First-principles data

At the DD-r2SCAN level, a pair made of Nb replacing Hf and Si replacing Hf (NbHf–SiHf) in monoclinic hafnia (net magnetization 1 μB (q = 0), 2 μB (q = -1), metastable geometry for q = 0) shows a trap level E_t − E_v (-1/0) of 4.69 eV and a trap depth E_c − E_t (-1/0) of 1.89 eV.

At the r2SCAN molecular dynamics level, the recoil ejection of SiCl2 from the surface of α-quartz SiO2(0001) with 9.7 geminal silanols per nm², then modified (OH replaced by Cl: 6.3 per nm²) (kick along the outward normal to the group SiCl2 as a whole, which has 2 Si-O bonds to the surface and whose Si lies 3.86 Å below the highest atom, 1.44 nm² cell at 0 K, one trajectory after a recoil of 27.9 eV) shows an ejection angle from the surface normal as the SiO(ClH) clears the surface of 20 °, an E_trans,∥(SiO(ClH)) on clearing the surface of 0.05 eV, a ro-vibrational KE of SiO(ClH) upon detachment from the surface of 0.43 eV, a slab KE as the SiO(ClH) fragment clears the surface of 4.49 eV and a largest displacement of any substrate atom when the SiO(ClH) fragment breaks free of the surface of 1.56 Å.